{"formula": "BaAgAuSn₂", "sg": "I4̄m2", "xc": "DFT (r2SCAN)", "lightness (L*)": 75, "a* value": -2, "b* value": -4, "C*": 5}
{"formula": "Ti2Ru5GeB2", "sg": "P4/mbm", "xc": "hybrid DFT (HSE06)", "calculated energy band gap [eV]": 0.00}